First-principles data

transition-state theory on HSE06-D3(BJ)//r2SCAN+rVV10 run on hydroxylated m-ZrO2(-111) surface (4.5 bridging OH/nm²), MoOCl4 adsorbed, A = 1.33 nm² per cell (remark: not checked against measurements; includes a rearrangement of the surface) finished: Arrhenius parameter E_a of molecular desorption at 250 °C = 2.68 eV, 150 °C rate constant for desorption as the intact molecule, as log10(k/s⁻¹) = -13.6, 250 °C rate constant for desorption as the intact molecule, as log10(k/s⁻¹) = -7.5, 350 °C rate constant for desorption as the intact molecule, as log10(k/s⁻¹) = -3.3, 450 °C rate constant for desorption as the intact molecule, as log10(k/s⁻¹) = -0.4
transition-state theory on rev-vdW-DF2//r2SCAN+rVV10 run on OH-terminated amorphous SiO2 (4.1 OH nm⁻²), reaction Ru(tmm)(CO)3 → Ru(tmm)(CO)2* + CO (Ru(tmm)(CO)3 = tricarbonyl(trimethylenemethane)ruthenium) at a full inhibitor layer of tris(dimethylamino)(methyl)silane (bound by SiMe(NMe2)3 + H* → SiC5H15N2* + C2H7N; 1.4 per nm²), supercell area 1.45 nm², p_gas = 10 Pa (remark: not checked against measurements; one patch of a glass that a learned potential made; the slab has a lower form; with estimated vibrations) finished: activation energy for reaction out of the adsorbed state from the Arrhenius equation at 250 °C = 1.96 eV, lg(k/s⁻¹) for the reaction starting from the adsorbed state, 250 °C = -7.0, log10(k_rev/s⁻¹) at 250 °C = 12.3, log10 of the reactive sticking coefficient at 250 °C = -19.9
rev-vdW-DF2 run on SiHCl2(ads) on Ru(0001) finished: q_ads (Bader) = 0.01 e, ΔWF on adsorption, 1.02 nm² per adsorbate = 0.04 eV, maximum harmonic vibrational wavenumber of the adsorbate = 1767 cm^-1
r2SCAN meta-GGA run on non-crystalline In–Ga–Zn oxide with [In]:[Ga]:[Zn] = 1:1:2, O atom (bonded to 1 In, 1 Ga and 2 Zn; to 1 Ga and 3 Zn without the defect; 3.07 Å from the defect) at an O vacancy holding two H (charge 0; as two H on metals; the missing O was bonded to 2 In and 2 Zn; nearest metals Zn at 2.1 Å, Zn at 2.2 Å, In at 2.2 Å, In at 2.5 Å and Zn at 3.5 Å) (remark: such values missed their lab check; a learned potential made the glass) finished: ¹⁷O quadrupolar coupling constant C_Q = -2.58 MHz, EFG tensor asymmetry = 0.29
r2SCAN meta-GGA run on L10 CdPd, after r2SCAN structural relaxation finished: ballistic-limit conductance per cross-sectional area, current crossing the (001) plane = 0.814 ×10¹⁵ S/m², ballistic-limit conductance per cross-sectional area, current crossing the (100) plane = 0.607 ×10¹⁵ S/m², ballistic-limit conductance per cross-sectional area, current crossing the (110) plane = 0.518 ×10¹⁵ S/m², ballistic-limit conductance per cross-sectional area, current crossing the (101) plane = 0.635 ×10¹⁵ S/m², ballistic-limit conductance per cross-sectional area, current crossing the (111) plane = 0.613 ×10¹⁵ S/m²
DFT (PBEsol) run on Be/Sn co-substituted wurtzite GaN with cation-site fractions of 25% Be and 25% Sn, zero stress, single Ga24Be12Sn12N48 SQS, monodomain state (remark: not checked against measurements) finished: e33 piezoelectric coefficient = 1.06 C/m2, e31 piezoelectric coefficient = -0.48 C/m2, e15 piezoelectric coefficient = -0.24 C/m2, e31,f piezoelectric coefficient of a substrate-clamped film = -0.79 C/m2
CCSD(T)//PBE0-D3(BJ) run on gas-phase reaction SiH3(NHEt) → SiH3(NH2) + C2H4 (remark: not checked against measurements) finished: ΔrH(298 K) = 61.9 kJ/mol
r2SCAN+rVV10 run on ZrO2 + 6.25 at.% Al (cation basis), orthorhombic Pbca, antipolar, with 1.56% of O sites empty to balance the dopant charge, in-plane lattice fixed to the polar phase's (001) plane at 0% biaxial strain, most stable orientation of this phase, one Zr30Al2O63 special quasirandom structure finished: effective coordination number around Al = 4.8, average bond length of Al = 1.905 Å, effective coordination number around Zr = 6.7, average bond length of Zr = 2.143 Å, effective coordination number around O = 3.3, average bond length of O = 2.123 Å
transition-state theory on optB88-vdW//r2SCAN+rVV10 run on clean (111) surface of copper, reaction pyrrole → C4H4N* + H* (by C-H scission), supercell area 0.88 nm², p_gas = 10 Pa (remark: r2SCAN+rVV10 missed its lab check on sticking probabilities; assumes that the H is carried off; with estimated vibrations) finished: log10 of the net rate per site in s⁻¹ at 150 °C, for this reaction in the absence of competing ones = -7.9, log10 of the net rate per site in s⁻¹ at 250 °C, for this reaction in the absence of competing ones = -6.2, log10 of the net rate per site in s⁻¹ at 350 °C, for this reaction in the absence of competing ones = -5.0, log10 of the net rate per site in s⁻¹ at 450 °C, for this reaction in the absence of competing ones = -4.1
harmonic transition-state theory on RPBE//rev-vdW-DF2 run on CH2NH2(a) → CHNH2(a) + H(a) on the Rh(111) facet finished: log10 of the forward rate coefficient in s⁻¹ at 200 °C = 7.5, log10 of the forward rate coefficient in s⁻¹ at 300 °C = 8.4, log10 of the forward rate coefficient in s⁻¹ at 400 °C = 9.0, 300 °C reverse rate constant per site at unit coverages, log10(k/s⁻¹) = 7.8
r2SCAN meta-GGA run on ordered Ge0.25Si0.75 (space group P-4m2, No. 115), interstitial Ru, ordered alloy finished: shortest Ru–Si bond length, q = 0 = 2.44 Å
HSE06 (relaxed in HSE06) run on H interstitial in amorphous InGaZnO4 (cooling rate 270 K/ps), 168-atom supercell, sample 4, E_F at the CBM, referenced to ½H2 (remark: a learned potential made the glass; not checked against measurements; includes a lasting rearrangement of the glass) finished: lowest formation energy over all sites for a hydroxyl next to two trapped electrons at charge -1 = -0.61 eV
scalar-relativistic MP2 run on single gas-phase pair of neutral Br and Re atoms, state: lowest found, energy reference: free atoms (remark: not checked against measurements; lacks spin-orbit coupling, which matters here) finished: V(r = 1.1 Å) = 134.7 eV, V(r = 1.2 Å) = 85.43 eV, V(r = 1.3 Å) = 54.29 eV, V(r = 1.4 Å) = 34.36 eV, V(r = 1.5 Å) = 21.52 eV, V(r = 1.6 Å) = 12.91 eV
r2SCAN meta-GGA run on Mo2N (space group I41/amd), free-standing 0.59 nm diameter [001] nanowire, 18 atoms per repeat, as Mo12N6 finished: broadened density of states at the Fermi level (E_F in the band gap) = 0.0203 states/(eV atom)
r2SCAN + a Boltzmann size-effect model run on AlLi2Rh (space group F-43m, No. 216), single-crystalline, (111) top surface, I ∥ [10-1], specularity parameter p = 0 at all surfaces (remark: not checked against measurements; its bulk resistivity comes from a calculation that missed its lab check) finished: square-wire resistivity at 295 K and 5 nm linewidth = 25.2 μΩ-cm, square-wire resistivity at 295 K and 10 nm linewidth = 16.3 μΩ-cm, square-wire resistivity at 295 K and 20 nm linewidth = 11.7 μΩ-cm
HSE06 on r2SCAN geometries run on non-crystalline In–Ga–Zn oxide with [In]:[Ga]:[Zn] = 4:2:3, O atom (bonded to 3 In and 1 Zn at 2.16 to 2.32 Å), quenched, defect-free, sample ID 5 (remark: such values missed their lab check; a learned potential made the glass) finished: ¹⁷O quadrupolar coupling constant C_Q = 3.96 MHz
PBE0-D3(BJ)/SMD//B3LYP-D4 run on Si-O bond-breaking step in wet etching of low-k SiCOH (modeled by the Si(CH3)2(OH)-OSi(OH)3 cluster) by H3PO4 in water, extra explicit H2O: 3, etchant: 1 mol/L, pathway: direct, no adduct (remark: this method missed its lab check; a structure keeps a stray imaginary mode) finished: ΔG_RC relative to isolated reactants (T = 25 °C) = -3.8 kJ/mol
HSE06 + Boltzmann transport with a constant mean free path run on LaNiSi2 (space group Cmcm, No. 63), geometry optimized at the r²SCAN level, axis convention c < a < b (remark: the same calculation in r2SCAN missed its lab check; so anisotropic that a polycrystal's value can lie far from the mean) finished: Hall carrier density at 295 K from the absolute value of the average Hall coefficient = 3.31 ×10²² cm⁻³, μ_H(295 K) per nm of mean free path = 1.23 cm2/V·s
ωB97M-V/SMD//B3LYP-D4 run on the aqueous cleavage of the Ge-O bond of Ge(OH)3-OGeH3 (a cluster model of GeO2) by acid hydrolysis with H3O⁺, 3 further explicit waters, etchant at 1 mol/L, associative path (remark: this method missed its lab check; probably too high, as the hydronium must stay beside the bond) finished: E_el(reactant complex) − E_el(separated reactants) = -46.3 kJ/mol, E_elec rel. to isolated reactants (TS1, Ge-O formation/H transfer) = -29.0 kJ/mol, ΔE_elec of the intermediate (adduct) vs. separated reactants = -39.2 kJ/mol, TS2 electronic energy referenced to the free reactants (Ge-O bond-breaking step involving 2 H transfers) = -20.4 kJ/mol, ΔE_elec of the product complex vs. separated reactants = -40.6 kJ/mol
r2SCAN+rVV10 run on perovskite SrHfO3 with 2 La for Sr and 1 Sr vacancy in 8 formula units, lowest arrangement found, stress-free, space group Pm (remark: not checked against measurements) finished: average La bond length = 2.600 Å, shortest La bond length = 2.440 Å, effective number of nearest neighbors around La = 8.5, maximum La displacement from the ideal position = 0.20 Å, average Sr bond length = 2.675 Å, shortest Sr bond length = 2.484 Å
HSE06-D3(BJ)//r2SCAN+rVV10 with a CCSD(T) cluster correction run on Si(111) surface with each topmost Si atom bonded to one H atom, etch step (*Si)3Si(OH) + HF(g) → (*Si)2SiF(OH) + *SiH (HF breaking the Si-Si back bond), simulation cell of 1.15 nm² (remark: r2SCAN+rVV10 missed its lab check on barriers) finished: activation energy from the adsorbed state = 2.22 eV, transition-state energy relative to the separated reactants = 1.83 eV, activation energy of the reverse reaction = 2.30 eV
scalar-relativistic r2SCAN run on single gas-phase pair of neutral He and Sn atoms, different orbitals for different spins, lowest state found finished: net number of unpaired electrons at 0.8 Å = 2, net number of unpaired electrons at 0.9 Å = 2, net number of unpaired electrons at 1 Å = 2, net number of unpaired electrons at 1.1 Å = 2, net number of unpaired electrons at 1.2 Å = 2, net number of unpaired electrons at 1.3 Å = 2
RPBE//rev-vdW-DF2 run on atomic O on Cp-precovered Mo(110) (1.7 Cp/nm²), in-plane cell area 1.75 nm² (remark: the same calculation in rev-vdW-DF2 missed its lab check on clean surfaces; the clean surface's cell may differ in width) finished: change in E_ads with respect to the pristine surface (positive = less strongly bound) = 0.11 eV
DFT-LDA run on GaN with dual cation substitution by Zn (8.33%) and Ta (4.17%) in the layered-hexagonal (h-BN-type) phase, layers held planar, zero external stress, random alloy modelled by one Ga42Zn4Ta2N48 SQS (remark: not checked against measurements) finished: E − E_wz = 409.8 meV per formula unit